Relaxed structures from a DFT study of the step W(CO)5* → W(CO)4* + CO* (earlier: W(CO)6 dissociates at its bond to CO) on bare Ru(0001)

They can include metastable forms, forms that only their symmetry keeps from distorting, and reference structures, such as a clean host or a free molecule. Many lattices were held, and may come from another functional. Learned potentials proposed many of the starting structures, and made any amorphous part.

A slab (6 C, 6 O, 64 Ru and 1 W atoms), relaxed in r2SCAN+rVV10 with the first 32 atoms held:
77
Lattice="10.788 0 0 -5.394 9.3427 0 0 0 21" pbc="T T F"
Ru 0 1.557 4.75
Ru 2.697 1.557 4.75
Ru 5.394 1.557 4.75
Ru 8.091 1.557 4.75
Ru -1.348 3.893 4.75
Ru 1.348 3.893 4.75
Ru 4.045 3.893 4.75
Ru 6.743 3.893 4.75
Ru -2.697 6.228 4.75
Ru 0 6.228 4.75
Ru 2.697 6.228 4.75
Ru 5.394 6.228 4.75
Ru -4.045 8.564 4.75
Ru -1.348 8.564 4.75
Ru 1.348 8.564 4.75
Ru 4.045 8.564 4.75
Ru 1.348 0.779 6.876
Ru 4.045 0.779 6.876
Ru 6.743 0.779 6.876
Ru 9.44 0.779 6.876
Ru 0 3.114 6.876
Ru 2.697 3.114 6.876
Ru 5.394 3.114 6.876
Ru 8.091 3.114 6.876
Ru -1.348 5.45 6.876
Ru 1.348 5.45 6.876
Ru 4.045 5.45 6.876
Ru 6.743 5.45 6.876
Ru -2.697 7.786 6.876
Ru 0 7.786 6.876
Ru 2.697 7.786 6.876
Ru 5.394 7.786 6.876
Ru 0.009 1.54 8.966
Ru 5.407 1.549 9.006
Ru 8.093 1.547 9.016
Ru 2.709 1.558 9.013
Ru -1.353 3.888 8.977
Ru 1.355 3.902 9
Ru 4.055 3.898 9.016
Ru 6.751 3.888 9.007
Ru -2.694 6.233 8.962
Ru 0.028 6.23 8.984
Ru 2.697 6.214 8.978
Ru 5.395 6.222 9.013
Ru -4.041 8.558 9.007
Ru -1.347 8.562 8.985
Ru 1.355 8.569 8.979
Ru 4.053 8.555 9.004
Ru 1.379 0.766 11.023
Ru 4.047 0.802 11.044
Ru 6.737 0.816 11.047
Ru 5.392 3.096 11.046
Ru 4.031 5.421 11.047
Ru -2.708 7.814 11.022
Ru 5.427 7.783 11.03
Ru 9.479 0.762 11.076
Ru 0.03 3.093 11.059
Ru 2.717 3.125 11.051
Ru 8.07 3.094 11.068
Ru 1.291 5.377 11.133
Ru -1.341 5.474 11.091
Ru 6.726 5.473 11.088
Ru -0.015 7.823 11.169
Ru 2.722 7.764 11.157
C -2.362 5.233 12.913
C -0.598 2.289 12.965
C 2.96 7.741 13.03
C -0.162 8.019 13.038
O 9.923 1.117 13.205
O 7.291 5.581 13.226
W -0.578 4.272 13.264
O 3.108 7.749 14.171
O -0.248 8.126 14.183
C 0.975 4.826 14.466
C -1.544 3.713 14.944
O 1.842 5.143 15.146
O 8.657 3.363 15.861

A slab (6 C, 6 O, 64 Ru and 1 W atoms), relaxed in rev-vdW-DF2 with the first 32 atoms held:
77
Lattice="10.788 0 0 -5.394 9.3427 0 0 0 21" pbc="T T F"
Ru 0 1.557 4.75
Ru 2.697 1.557 4.75
Ru 5.394 1.557 4.75
Ru 8.091 1.557 4.75
Ru -1.348 3.893 4.75
Ru 1.348 3.893 4.75
Ru 4.045 3.893 4.75
Ru 6.743 3.893 4.75
Ru -2.697 6.228 4.75
Ru 0 6.228 4.75
Ru 2.697 6.228 4.75
Ru 5.394 6.228 4.75
Ru -4.045 8.564 4.75
Ru -1.348 8.564 4.75
Ru 1.348 8.564 4.75
Ru 4.045 8.564 4.75
Ru 1.348 0.779 6.876
Ru 4.045 0.779 6.876
Ru 6.743 0.779 6.876
Ru 9.44 0.779 6.876
Ru 0 3.114 6.876
Ru 2.697 3.114 6.876
Ru 5.394 3.114 6.876
Ru 8.091 3.114 6.876
Ru -1.348 5.45 6.876
Ru 1.348 5.45 6.876
Ru 4.045 5.45 6.876
Ru 6.743 5.45 6.876
Ru -2.697 7.786 6.876
Ru 0 7.786 6.876
Ru 2.697 7.786 6.876
Ru 5.394 7.786 6.876
Ru 0.008 1.541 8.973
Ru 5.408 1.548 9.011
Ru 2.707 1.557 9.017
Ru 8.091 1.551 9.022
Ru -1.352 3.889 8.984
Ru 1.355 3.902 9.005
Ru 4.054 3.899 9.021
Ru 6.752 3.888 9.012
Ru -2.695 6.233 8.969
Ru 0.025 6.229 8.991
Ru 2.697 6.214 8.986
Ru 5.393 6.223 9.017
Ru -4.043 8.558 9.012
Ru -1.347 8.562 8.991
Ru 1.354 8.569 8.987
Ru 4.052 8.556 9.01
Ru 1.38 0.765 11.039
Ru -2.71 7.814 11.037
Ru 5.427 7.783 11.046
Ru 4.045 0.801 11.06
Ru 6.738 0.815 11.065
Ru 9.476 0.761 11.093
Ru 0.027 3.094 11.073
Ru 2.718 3.123 11.067
Ru 5.39 3.095 11.062
Ru 8.078 3.1 11.088
Ru 1.292 5.379 11.148
Ru 4.033 5.42 11.063
Ru -1.342 5.472 11.101
Ru 6.724 5.473 11.102
Ru -0.013 7.819 11.173
Ru 2.718 7.764 11.161
C -2.374 5.218 12.929
C -0.613 2.288 12.973
C 2.986 7.722 13.039
C -0.171 8.048 13.048
O 9.905 1.109 13.225
O 7.273 5.574 13.244
W -0.579 4.276 13.29
O 3.147 7.722 14.187
O -0.261 8.173 14.199
C 0.969 4.825 14.509
C -1.543 3.711 14.979
O 1.833 5.135 15.211
O 8.66 3.36 15.907

A slab (6 C, 6 O, 64 Ru and 1 W atoms), relaxed in PBEsol with the first 32 atoms held:
77
Lattice="10.788 0 0 -5.394 9.3427 0 0 0 21" pbc="T T F"
Ru 0 1.557 4.75
Ru 2.697 1.557 4.75
Ru 5.394 1.557 4.75
Ru 8.091 1.557 4.75
Ru -1.348 3.893 4.75
Ru 1.348 3.893 4.75
Ru 4.045 3.893 4.75
Ru 6.743 3.893 4.75
Ru -2.697 6.228 4.75
Ru 0 6.228 4.75
Ru 2.697 6.228 4.75
Ru 5.394 6.228 4.75
Ru -4.045 8.564 4.75
Ru -1.348 8.564 4.75
Ru 1.348 8.564 4.75
Ru 4.045 8.564 4.75
Ru 1.348 0.779 6.876
Ru 4.045 0.779 6.876
Ru 6.743 0.779 6.876
Ru 9.44 0.779 6.876
Ru 0 3.114 6.876
Ru 2.697 3.114 6.876
Ru 5.394 3.114 6.876
Ru 8.091 3.114 6.876
Ru -1.348 5.45 6.876
Ru 1.348 5.45 6.876
Ru 4.045 5.45 6.876
Ru 6.743 5.45 6.876
Ru -2.697 7.786 6.876
Ru 0 7.786 6.876
Ru 2.697 7.786 6.876
Ru 5.394 7.786 6.876
Ru 0.008 1.54 8.95
Ru -2.696 6.233 8.945
Ru 5.408 1.549 8.985
Ru 2.708 1.557 8.991
Ru 8.093 1.551 8.997
Ru -1.351 3.889 8.961
Ru 1.357 3.901 8.98
Ru 4.056 3.899 8.994
Ru 6.753 3.887 8.988
Ru 0.026 6.228 8.966
Ru 2.695 6.211 8.965
Ru 5.393 6.224 8.99
Ru -4.042 8.558 8.985
Ru -1.348 8.563 8.967
Ru 1.356 8.571 8.962
Ru 4.053 8.557 8.984
Ru 1.379 0.763 10.989
Ru 4.047 0.802 11.009
Ru 6.736 0.818 11.015
Ru 9.475 0.76 11.046
Ru 0.035 3.089 11.024
Ru 2.72 3.122 11.014
Ru 5.389 3.091 11.009
Ru 8.079 3.102 11.048
Ru 4.033 5.418 11.013
Ru -1.343 5.481 11.045
Ru -2.71 7.815 10.989
Ru 5.43 7.787 10.996
Ru 1.282 5.373 11.096
Ru 6.726 5.473 11.052
Ru -0.012 7.821 11.111
Ru 2.719 7.762 11.1
C -2.425 5.183 12.829
C -0.677 2.268 12.867
C 2.997 7.645 12.96
C -0.168 8.093 12.968
O 9.86 1.088 13.142
W -0.648 4.247 13.216
O 7.226 5.551 13.155
O 3.163 7.598 14.105
O -0.254 8.246 14.115
C 0.793 4.825 14.524
C -1.63 3.663 14.864
O 1.595 5.145 15.29
O 8.57 3.307 15.788
